DFT results

Cd₅Se₄S (space group I4̄), temperature: 300 / r²SCAN / lattice thermal conductivity in its best direction at 300 K by the Boltzmann equation in r2SCAN: 7.93 W/(m K) / mean lattice thermal conductivity with one isotope of each element at 300 K by the Boltzmann equation in r2SCAN: 7.51 W/(m K) / share of the heat-carrying phonons' scattering that is by four-phonon collisions at 300 K by the Boltzmann equation in r2SCAN: 37.5 % / free path beyond which half of the heat is carried at 300 K by the Boltzmann equation in r2SCAN: 241.1 nm / lattice thermal conductivity along a at 300 K by the Boltzmann equation in r2SCAN: 7.93 W/(m K) / lattice thermal conductivity along b at 300 K by the Boltzmann equation in r2SCAN: 7.93 W/(m K)
Mg2InAsN4 (space group Pmn21) / Boltzmann equation in r²SCAN / share of the lattice thermal conductivity that is tunnelling between modes at 300 K by the Boltzmann equation in r2SCAN: 0.42 % / ratio of the best direction's lattice thermal conductivity to the worst's at 300 K by the Boltzmann equation in r2SCAN: 1.31 / lattice thermal conductivity in its worst direction at 300 K by the Boltzmann equation in r2SCAN: 30.02 W/(m K) / mean width of the phonons, as a share of their frequency, in r2SCAN at 300 K: 0.5 % / mean lattice thermal conductivity in r2SCAN at 300 K: 36.19 W/(m K)
ZrNb3C4 (space group I4/mmm) / r²SCAN, from the Fermi surface / mean plasma frequency: 6.18 eV
Pb₂O₃ (space group P2₁/c) / GGA-PBEsol / shear modulus: 36 GPa / Young's modulus: 93 GPa
LaY2Mg2 (space group Cmcm) / r²SCAN (remark: the magnetic order is undecided) / net moment: 0.12 μB/atom
stannite Cu2ZnSiTe4 (space group I-42m) / r²SCANh / volume: 26.5 Å³/atom
Ag₄TeS₅ (space group I4/m) / r²SCAN+rVV10 / net moment: 0.00 μB/atom
Zn₅Se₄S(112̄0) surface (space group P3m1) / r²SCAN+rVV10 / surface energy: 0.51 J/m2
Ga₁₀MgO₁₆ (space group R3m) / r²SCAN / theoretical band gap: 2.96 eV
SnGaCuSe₄ (space group I4̄) / r²SCAN / lattice thermal conductivity in its best direction at 300 K by the Boltzmann equation in r2SCAN: 6.09 W/(m K)
La2Rh5Cu5 (space group Pmmm) / r²SCAN / net moment: 0.00 μB/atom
Mg2PbSiP4 (space group I-4) / perturbation theory (r²SCAN) / electronic permittivity, as AMSET was given it: 9.4